According to r2SCAN+rVV10, polar orthorhombic (Pca21) HfO2 with Al on 12.5% of the cation sites, Ce on 6.25% of the cation sites and compensating vacancies on 3.12% of the O sites (stress-free, one quasi-random Hf26Al4Ce2O62 cell) (remark: not checked against measurements; uncertain, as one strain is very soft) has a Hill-averaged bulk modulus of 189 GPa and a Hill average of the shear modulus, μH of 78 GPa.
At the r2SCAN-D4//ωB97X-D3(BJ) level, the gas-phase dissociative electron attachment e⁻ + SH(NEtMe) → S(NEtMe) + H⁻ (remark: not checked against measurements) shows a thermochemical threshold at 0 K of 2.09 eV.
At the PBE0-D3(BJ) on r2SCAN+rVV10 geometries level, one NO molecule in organosilicate glass (SiCOH) with two methyl groups to three Si (modelled as Si27C18O45H54) (at one cell's bottleneck, centred 1.74 Å from the nearest atom of the undisturbed glass, closest contact O to H 2.51 Å) (remark: not checked against measurements; the glass is a bond-switching model; the search can miss sites where the gas takes an electron or reacts; what the saddle joins is unconfirmed; a structure isn't fully relaxed; the top is approximate, as no saddle converged) shows a diffusion barrier (highest point on the lowest-barrier path through the glass, relative to the lowest-energy site) of 0.11 eV.
According to HSE06 hybrid DFT, O on S's site in free-standing monolayer SnS (puckered) (remark: the defect holds the carrier little better than the perfect sheet does; one charge is never the lowest in HSE06 (negative U); such values missed their lab check) has an ε(0/+1) − Ev of -0.20 eV, an Ec − ε(0/+1) of 2.43 eV and a (+1/0) charge transition level relative to the vacuum level of -5.41 eV.
According to DFT (PBEsol), the clean GaN(101̄0) surface with an adsorbed Ta_4 cluster (minimum-energy configuration found, non-reacted with the surface) (remark: the same calculation in r2SCAN+rVV10 missed its lab check; rests on an intact structure that is metastable against reacting with the surface; the flat form isn't level) has a binding energy per atom relative to isolated adatoms (positive = bound) of 0.46 eV, a dissociation energy for loss of one atom as an isolated adatom of 1.34 eV, a formation energy per atom with respect to bulk metal of 1.93 eV, a cohesive energy per atom of the adsorbed cluster, including its bonding to the surface, vs. free atoms (positive = bound) of 7.00 eV and an E_2 + E_2 − EN (adsorbed clusters, N the total number of atoms) of 2.73 eV.
According to transition-state theory on optB88-vdW//r2SCAN+rVV10, the reaction [C2H3O2]* + HfCp(NMe2)3 → NMe2* + [C2H3O2]Hf(C5H5)(NMe2)2 (HfCp(NMe2)3 = (cyclopentadienyl)tris(dimethylamido)hafnium) at a full inhibitor layer of acetic acid (bound by AcOH + NH2* → C2H3O2* + NH3; 4.3 per nm²), less one molecule per cell, on amorphous Si₃N₄, surface groups: 4.3 NH₂/nm² + 4.3 NH/nm² (surface cell area 1.16 nm², p = 10 Pa) (remark: not checked against measurements; from a constrained structure, not a true saddle; its edge-sharing tetrahedra may be unusually reactive; one patch of a glass that a learned potential made; the separated products may be too high; the slab has a lower form; with estimated vibrations) has a base-10 logarithm of the per-site net rate in s⁻¹ at 150 °C, assuming no competing reactions of -12.4, a base-10 logarithm of the per-site net rate in s⁻¹ at 250 °C, assuming no competing reactions of -11.0 and a base-10 logarithm of the per-site net rate in s⁻¹ at 350 °C, assuming no competing reactions of -10.0.
According to r2SCAN+rVV10, the reaction Si-O + HF → Si-F + H-O of one molecule with one Si-O bond in amorphous SiO2 of ordinary density, built by bond switching (at one 1.64 Å bond picked for a low product, with the attacked Si bonded to 4 O, and the leaving O to 2 Si at an angle of 143° to the bond) (remark: not checked against measurements; the glass is a bond-switching model) has an E(pre-reaction complex) − E(empty glass) − E(free molecule) of -0.37 eV.
At the scalar-relativistic r2SCAN level, an isolated pair of neutral Pd and Pt atoms (lowest electronic state found, the interaction energy over the bare nuclei's repulsion) (remark: not checked against measurements; lacks spin-orbit coupling, which matters here) shows a Coulomb screening factor for atoms 1.8 Å apart of 0.000118, a Coulomb screening factor for atoms 2 Å apart of -3.78e-05 and a Coulomb screening factor for atoms 2.2 Å apart of -0.000102.